Computed values

Q: What does MACE-MPA-0 (machine-learned potential) give for orthorhombic YGeNO$_2$ (space group I2$_1$2$_1$2$_1$)?
A: The volume is 11.4 Å³/atom.

Q: What does WC give for CrSi2 (space group Fddd) (+3.38% shear strain between [010] and [100])?
A: The energy relative to the unstrained cell is 7.269 meV/atom and the shear stress is 5.910 GPa.